DFT results

compound; symmetry; method; calculated direct band gap [eV]; directional harmonic mean hole mass ⟨1/mh*⟩⁻¹ [m0]
CO2; P42/mnm; hybrid DFT (HSE06); 8.953; 2.929